First-principles data

| Crystal | Symmetry | Case | Method | Remark | Result | measured |
|---|---|---|---|---|---|---|
| carbon (C) | Fd$\bar{3}$m, No. 227 | - | DFT-r2SCAN | - | lattice constant a 3.563 Å | a = 3.56 Å (diamond, 298 K) |
| BiSbI$_6$ | R3, No. 146 | sheet, 1 layer | PBE+D3(BJ) | - | hole effective mass m$_h$* harmonically averaged over directions 1.667 m_0 | - |
| PdPt3S4 | Fmmm | - | MACE-MPA-0 (machine-learned potential) | - | bulk modulus 112 GPa | - |
| HfTiN | Cmmm, No. 65 | - | DFT-PBE | - | mean density of states in a window of roughly ±0.2 eV centred on E$_F$ 0.462 states/eV per atom | - |
| Hf$_3$Zr$_2$ | C2/m, No. 12 | (001) slab, 7.2 Å film | DFT-PBE | - | surface energy 1.7 J m⁻² | - |
| Sc$_2$InN$_3$ | P$\bar{3}$m1, No. 164 | neutral N-site vacancy ($\mathrm{V_{N}}$) (site 2 of 4), 36-atom cell | DFT-PBE | - | average nearest-neighbor outward relaxation at the defect site 0.025 Å; max. displacement of host atoms 0.056 Å | - |
| Mo6PtAl | Pm-3 | - | EAM (force field) | - | atomic volume 16 Å³ per atom | - |
| FePd | R-3m | neutral Pd vacancy, 32-atom cell, Fe-rich | DFT-PBEsol | - | formation energy 2.1 eV | - |
| MnP-type palladium monosilicide | - | (001) slab, 12.2 Å film | DFT-PBE | - | E$_{vac}$ − E$_F$ 4.6 eV | - |
| Sb$_4$SeS$_2$Te$_3$ | Cm, No. 8 | - | DFT-PBEsol | - | mean density of states in a window of roughly ±0.4 eV centred on E$_F$ 0.306 states/eV per atom | - |
| InAlAsBi | Cm, No. 8 | - | DFT-PBE | - | atomic volume 31 Å³ per atom | - |
| Li2CaSiO4 | I-42m | neutral Ca vacancy, 32-atom cell, from the pure elements | SevenNet-l3i5+D3(BJ) (machine-learned potential) | - | formation energy 9.4 eV | - |
| H$_2$Zn$_4$AsPO$_{10}$ | P1, No. 1 | - | DFT-r2SCAN | - | CBM effective mass 0.40 m_0 | - |
| Rb2Au2IBr5 | P1 | - | DFT-PBEsol | - | atomic volume 34 Å³ per atom | - |
| MnFeAuAl | F$\bar{4}$3m, No. 216 | Co at the Au position ($\mathrm{Co_{Au}}$), 1 in 8 | PET-OMat-S (machine-learned potential) | - | substitution energy E$_{sub}$ -0.4 eV | - |
| TaCrMoC3 | P3m1 | N substituting for C (next to 3 Cr and 3 Mo), under +1% of biaxial strain in the (0001) plane, 1 in 12 | DFT-PBE | - | mean density of states in a window of roughly ±0.4 eV centred on E$_F$ 0.452 states/eV per atom; spin polarization near E$_F$ 13.68 %; net spin magnetisation per cell 7.961 Bohr magnetons; max. atomic spin moment m$_s$ 1.850 Bohr magnetons | - |
| PtPdSe4 | P21/c | (001) surface, 5.9 Å film | DFT-PBE | - | calculated smallest valence-to-conduction band gap at the same k-point 1.096 eV | - |
| Ba$_2$CuHgS$_4$ | P4/mmm, No. 123 | - | r²SCAN+SOC | doubtful | mean density of states in a window of roughly ±0.4 eV centred on E$_F$ 0.109 states/eV per atom | - |
| InGaSSe | P-6m2 | Pb substituting for Ga, 12.5% Pb | DFT-r2SCAN | doubtful: the moment doesn't fit the electron count, so bands are partly filled on this k-mesh | calculated occupied-unoccupied gap 0.000 eV | - |
| TiVO4 | Pc | - | DFT-PBEsol | - | minimum optical phonon frequency ω$_{min}$ at the Γ point (imaginary modes negative) 134.3 cm⁻¹ | - |
| MgLa2TiO6 | P21/c | (010) surface, 5.7 Å film | DFT-PBE | - | mean nearest-neighbour distance 2.008 Å; separation of the film's two opposite outermost atomic planes 4.828 Å; minimum nearest-neighbour distance 1.837 Å | - |
| GeO2 | I41/amd | - | DFT-PBEsol | - | calculated maximum bandgap in the neighbourhood of the Fermi energy 2.381 eV; calculated occupied-unoccupied gap 2.381 eV | GeO2 (amorphous): optical gap 5.6 eV (absorption edge, fused glass) |
| CrFeTe2 | Imm2 | (010) surface, 17.1 Å film | AM05 | doubtful: it includes the strain energy of another functional's geometry | surface energy 0.8 J m⁻² | - |
| TiNbGa$_2$ | Pmmm, No. 47 | - | DFT (LDA) | - | E$_f$ -0.4 eV per atom | - |
| MoNi | P4/nmm, No. 129 | (001) slab, 10.9 Å film | DFT-PBEsol | - | E$_{vac}$ − E$_F$ 4.3 eV | - |
| ZrTi$_3$N$_4$ | R$\bar{3}$m, No. 166 | (11$\bar{2}$0) slab, 7.7 Å film | DFT-r2SCAN | - | mean density of states in a window of roughly ±0.2 eV centred on E$_F$ 0.467 states/eV per atom | - |
| TiCoGe2Si2 | R3m | neutral Si vacancy (10-fold site), 24-atom cell, from the pure elements | RPBE | doubtful: it includes the strain energy of another functional's geometry | formation energy 1.5 eV | - |
| titanium(III) chloride (TiCl$_3$) | - | Sn at the Ti position ($\mathrm{Sn_{Ti}}$) in a sheet, 25% Sn | RPBE | - | electron affinity 5.2 eV | - |
| Na$_2$Ag$_2$Sb$_4$Se$_7$S | Cm, No. 8 | - | DFT-PBEsol | - | E$_f$ -0.4 eV per atom | - |
| Cu$_4$Bi$_3$SbS$_8$ | Pm, No. 6 | - | DFT (LDA) | doubtful: it includes the strain energy of another functional's geometry | E$_f$ -0.4 eV per atom | - |
| ScTaMo$_4$ | F$\bar{4}$3m, No. 216 | W at the Ta position ($\mathrm{W_{Ta}}$), 1 in 4 | MACE-MPA-0 (machine-learned potential) | - | substitution energy E$_{sub}$ 1.0 eV | - |
| ScLaBiFeO$_6$ | R3, No. 146 | - | DFT (LDA) | not the ground state; doubtful: it includes the strain energy of another functional's geometry | ΔE$_{mix}$ vs. R3 ScBi$_2$FeO$_6$ and R3 ScLa$_2$FeO$_6$ 7.660 meV per atom | - |